DFT results

We ran HSE06 on the (111) surface plane of triclinic Sr5Mo2N7 (strontium molybdenum nitride) (space group P-1) (Sr-terminated, with Sr and N beneath, from the bulk band edges) (remark: The ionisation energy lies outside the usual range, so it may be wrong) and found that its VBM depth below vacuum is 1.97 eV.
When rhombohedral In3Se4 (indium selenide) (space group R-3m) is calculated with r²SCAN+rVV10, the E_exf per unit area is 17.5 meV/Å^2, the exfoliation energy is 35 meV atom⁻¹, the exfoliation energy from a more stable stacking is 17.8 meV/Å^2, the Fermi-level DOS of the isolated layer is 0.14 per eV per atom and the work function W of the 2D sheet is 5.16 eV.
We ran r²SCAN on a chemically disordered alloy of CoFeB (space group I4/mcm) and found that its atomic volume is 8.9 Å³ per atom.
When a monoclinic double perovskite Sr2NiTeO6(001) slab (terminated by half a plane of Ni, with O beneath) is calculated with r²SCAN+U, the change in distance of the outermost Ni atoms from the slab midplane on relaxation is -0.57 Å.
We ran r²SCAN on the (1-20) surface plane of triclinic Gd4Zr3O12 (gadolinium zirconium oxide) (space group P-1) (O-terminated, with O and 2 O beneath) and found that its offset of occupied surface levels above the VB edge is 0.29 eV, its bulk CBM minus lowest unoccupied surface-state energy is 0.18 eV and its mean tensile surface stress (τ11 + τ22)/2 is 2.5 N/m.
When the O_N defect in cubic K3P6N11 (space group P4132) (12d (0.12, 0.2, 0.45), μi fixed by the compound's decomposition products) is calculated with r²SCAN with HSE06 band edges, the E_form at the VBM (q = +1) is -1.22 eV, the E_form at the VBM (q = 0) is 2.84 eV and the E_form at the VBM (q = -1) is 5.95 eV.
We ran r²SCAN+rVV10 on a chemically disordered alloy of Mo0.75Nb0.25Se2 (space group P63/mmc) and found that its ΔEf is -0.81 eV per atom.
We ran HSE06 on N_B–Mg_B in h-BN (space group P63/mmc) (remark: Mg_B–N_B(-2) has rearranged away from the named sites; some electrons of Mg_B–N_B(-2) may be the host's own; the host may rearrange around Mg_B–N_B(-2)) and found that its total magnetic moment in charge state -2 is 1 Bohr magnetons.